Calculated properties

| compound | symmetry | system | functional | result |
|---|---|---|---|---|
| LaIBr2 | Cmc21 | +2% uniaxial strain along [100] | r2SCAN+D3(BJ) | longest distance from I to its first shell of neighbours 3.360 Å; mean transverse strain -0.650 % |
| BiI₆Rh | No. 5 | uniaxially strained by -0.75% along [100] | r2SCAN+D3(BJ) | longest distance from I to its first shell of neighbours 3.051 Å; mean transverse strain 0.182 % |
| Br₂I₂MoO | No. 12 | under biaxial strain of +0.75% in the (001) plane | r2SCAN+rVV10 | longest distance from I to its first shell of neighbours 2.712 Å; strain normal to the (001) plane -0.321 % |
| I₂O₂Pb₂Sr | No. 12 | under biaxial strain of +3% in the (001) plane | r2SCAN+rVV10 | longest distance from I to its first shell of neighbours 3.250 Å; strain normal to the (001) plane -2.607 % |
| iodine bromide | No. 14 | at 1 GPa | rVV10 | longest distance from I to its first shell of neighbours 3.005 Å; change in volume -5.807 % |
| IMgSbSe₂ | No. 12 | uniaxially strained by -0.8% along [100] | r2SCAN | longest distance from I to its first shell of neighbours 2.844 Å; mean transverse strain 0.167 % |
| KSnFI2 | P21/m | -1.5% biaxial strain in the (001) plane | r2SCAN+D3(BJ) | longest distance from I to its first shell of neighbours 3.169 Å; strain normal to the (001) plane 1.448 % |
| HgI2 | Cmc21 | - | HSE06+D3 | longest distance from I to its first shell of neighbours 2.629 Å |
| CaClI | No. 12 | at 1 GPa | HSE06+D3 | longest distance from I to its first shell of neighbours 3.123 Å; change in volume -7.151 % |